Computed values

According to DFT (PBEsol), a (10-10)-oriented Hf1 N3 Zr2 surface (No. 164) (11.1 Å slab) has a specific surface energy of 2.79 J m-2. According to DFT (PBE), a (001)-oriented monoclinic Cr$_{3}$Te$_{4}$ surface (18.4 Å slab) has a specific surface energy of 0.78 J m-2. According to DFT (r2SCAN), a (10-10)-oriented C1 O1 Sc2 surface (No. 166) (4.6 Å slab) has a specific surface energy of 2.77 J m-2. At the PBE+D3(BJ) level, a (11-20)-oriented As1 Ga2 N1 surface (No. 156) (3.6 Å slab) (remark: doubtful: it includes the strain energy of another functional's geometry) shows a specific surface energy of 0.49 J m-2. According to DFT (PBE), a (100)-oriented N2 Ta1 V1 surface (No. 44) (4.3 Å slab) has a specific surface energy of 3.26 J m-2. At the DFT (PBEsol) level, the (100) surface of In5P2Sb3 (Imm2) (4.4 Å film) shows a specific surface energy of 0.41 J m-2. According to DFT (PBE), a (111)-oriented cubic CdF$_{2}$ surface (9.5 Å slab) has a specific surface energy of 0.32 J m-2. According to PBE+D3(BJ), a (100)-oriented Mg1 O3 Si1 surface (No. 12) (15.6 Å slab) (remark: doubtful: it includes the strain energy of another functional's geometry) has a specific surface energy of 1.37 J m-2. According to DFT (PBEsol), a (11-20)-oriented Au1 Ge2 Sb1 Te5 surface (No. 156) (6.4 Å slab) has a specific surface energy of 0.39 J m-2. According to RPBE+D3, a (101)-oriented In1 K1 Te2 surface (No. 140) (11.4 Å slab) (remark: doubtful: it includes the strain energy of another functional's geometry) has a specific surface energy of 0.42 J m-2. At the DFT (r2SCAN) level, a (100)-oriented Mo1 Ti1 surface (No. 65) (6.3 Å slab) (remark: doubtful: it includes the strain energy of another functional's geometry) shows a specific surface energy of 2.69 J m-2. According to PET-MAD-S 1.6 (machine-learned potential), a (11-20)-oriented ordered Mg$_{0.25}$Cd$_{0.25}$Zn$_{0.5}$S surface (No. 156) (9.8 Å slab) has a specific surface energy of 0.48 J m-2. At the DFT (PBEsol) level, a (001)-oriented gamma-LiAlO$_{2}$ surface (7.8 Å slab) shows a specific surface energy of 1.71 J m-2. At the DFT (PBE) level, a (11-20)-oriented Au1 In4 Ir1 surface (No. 166) (9.2 Å slab) shows a specific surface energy of 0.74 J m-2. At the PET-OMat-S (machine-learned potential) level, a (110)-oriented chalcopyrite CuInSe$_{2}$ surface (6.2 Å slab) shows a specific surface energy of 0.31 J m-2. At the DFT-LDA level, a (110)-oriented B6 Ca1 surface (No. 221) (11.7 Å slab) (remark: doubtful: it includes the strain energy of another functional's geometry) shows a specific surface energy of 3.23 J m-2.